DFT results

## Zn4SeS3 [P-43m]
r²SCAN results
density: 4.46 g/cm³
energy above competing phases: 8 meV/atom
cohesive energy: 3.10 eV/atom

## Ti3ZnO [Pm-3m]
r²SCAN results
density: 5.47 g/cm³
energy above competing phases: 66 meV/atom
cohesive energy: 4.91 eV/atom
states at Fermi level: 0.40 per eV per atom

## HfW2O8 [C2/c]
r²SCAN+rVV10 results
density: 8.12 g/cm³
energy above competing phases: 34 meV/atom
cohesive energy: 6.91 eV/atom

## Ca6TiO8 [Fm-3m]
r²SCAN+rVV10 results
density: 3.35 g/cm³
energy above competing phases: 22 meV/atom
cohesive energy: 6.07 eV/atom

## Hg2ZnTe3 [Cc]
r²SCAN+rVV10 results
density: 7.28 g/cm³
energy above competing phases: 5 meV/atom
cohesive energy: 2.06 eV/atom

## LaFeTeO6 [P-31c]
r²SCAN results
density: 5.68 g/cm³
energy above competing phases: -22 meV/atom
cohesive energy: 5.21 eV/atom

## Ta2Nb10RhAu3 [Pmmm]
r²SCAN results
density: 11.73 g/cm³
energy above competing phases: 17 meV/atom
cohesive energy: 6.17 eV/atom
states at Fermi level: 1.33 per eV per atom

## C4N6 [Cmce]
r²SCAN results
density: 1.49 g/cm³
energy above competing phases: 716 meV/atom
cohesive energy: 5.21 eV/atom